formula & space group & measured & functional & result \\
\hline
Rb2NaHgF6 & I4/m & - & r²SCAN & site-resolved magnetic moment (Hg) 0.34 Bohr magnetons \\
Ba$_{12}$V$_{4}$O$_{19}$ & C2/m & - & r²SCAN+U & site-resolved magnetic moment (V) 0.90 Bohr magnetons \\
Sr2Ca2Mn3FeO12 & Pm & - & r²SCAN+U & site-resolved magnetic moment (Fe) 3.43 Bohr magnetons \\
K$_{3}$AmF$_{8}$ & I4/mmm & - & r²SCAN & site-resolved magnetic moment (Am) 3.80 Bohr magnetons \\
Fr$_{2}$RbHgF$_{6}$ & Fm$\bar{3}$m & - & r²SCAN & site-resolved magnetic moment (Hg) 0.32 Bohr magnetons \\
Pu$_{2}$Ti$_{2}$O$_{5}$Te$_{2}$ & I4/mmm & - & r²SCAN+rVV10 & site-resolved magnetic moment (Pu) 4.31 Bohr magnetons; site-resolved magnetic moment (Ti) 0.17 Bohr magnetons; site-resolved magnetic moment (Te) -0.13 Bohr magnetons \\
Li$_{3}$CeNp$_{2}$Se$_{6}$ & C2/m & - & r²SCAN & site-resolved magnetic moment (Ce) 1.05 Bohr magnetons; site-resolved magnetic moment (Np) 3.73 Bohr magnetons \\
Fe$_{2}$CoPdN & P4/mmm & - & r²SCAN & site-resolved magnetic moment (Fe) 2.79 Bohr magnetons; site-resolved magnetic moment (Co) 1.59 Bohr magnetons; site-resolved magnetic moment (Pd) 0.37 Bohr magnetons; site-resolved magnetic moment (N) 0.05 Bohr magnetons \\
RbCrGeS$_{3}$ & P2$_{1}$/m & - & r²SCAN & site-resolved magnetic moment (Cr) 2.78 Bohr magnetons \\
Na$_{4}$AcO$_{4}$ & C2/m & - & r²SCAN & site-resolved magnetic moment (Ac) 0.07 Bohr magnetons \\
Ca$_{2}$Ni$_{3}$Ir & R$\bar{3}$m & - & r²SCAN & site-resolved magnetic moment (Ni) 0.12 Bohr magnetons; site-resolved magnetic moment (Ir) 0.03 Bohr magnetons \\
Sr$_{4}$Fe$_{3}$IrO$_{12}$ & P4/m & - & r²SCAN+U & site-resolved magnetic moment (Ir) 1.10 Bohr magnetons \\
KNpSnCl$_{6}$ & P$\bar{3}$1c & - & r²SCAN+U & site-resolved magnetic moment (Np) 3.71 Bohr magnetons \\
Th3P4-type U$_{3}$As$_{4}$ & I$\bar{4}$3d & ordered moment = 1.71 μB (Th3P4 type, for U) & r²SCAN & site-resolved magnetic moment (U) 2.03 Bohr magnetons; site-resolved magnetic moment (As) -0.18 Bohr magnetons \\
Sr$_{2}$IrPd$_{3}$As$_{4}$ & P$\bar{4}$m2 & - & r²SCAN & site-resolved magnetic moment (Ir) 0.12 Bohr magnetons \\
Ag$_{2}$Mn$_{3}$S$_{6}$ & C2/m & - & r²SCAN & site-resolved magnetic moment (Ag) -0.06 Bohr magnetons \\
Sc2Co17 & R-3m & - & r²SCAN & site-resolved magnetic moment (Sc) -0.41 Bohr magnetons \\
Fe$_{3}$RhPd$_{4}$ & Pmma & - & r²SCAN & site-resolved magnetic moment (Rh) 0.87 Bohr magnetons \\
Ba$_{2}$ThPuS$_{6}$ & P2$_{1}$/c & - & r²SCAN+rVV10 & site-resolved magnetic moment (Pu) 3.96 Bohr magnetons \\
LaCoNiH$_{6}$ & P$\bar{6}$m2 & - & r²SCAN & site-resolved magnetic moment (Co) 1.01 Bohr magnetons; site-resolved magnetic moment (Ni) 0.10 Bohr magnetons \\
Sc6MnP2 & P-62m & - & r²SCAN & site-resolved magnetic moment (Mn) -3.20 Bohr magnetons \\
CeSbBr$_{6}$ & C2/m & - & r²SCAN+rVV10 & site-resolved magnetic moment (Ce) 1.01 Bohr magnetons \\
C$_{20}$H$_{20}$MnN$_{2}$O$_{8}$ & P$\bar{1}$ & - & r²SCAN+rVV10 & site-resolved magnetic moment (Mn) 4.21 Bohr magnetons \\
TlPbMn$_{2}$Cl$_{8}$ & P$\bar{3}$ & - & r²SCAN+U+rVV10 & site-resolved magnetic moment (Pb) -0.12 Bohr magnetons; site-resolved magnetic moment (Mn) 4.18 Bohr magnetons \\